Simulation summary

crystal, symmetry, method, result
LiNbO3-type MnSnO₃, -, r²SCAN+rVV10, formation energy -1.93 eV per atom
Cs₂FeIF₆, #83, r²SCAN+U, magnetic moment 0.00 Bohr magnetons per atom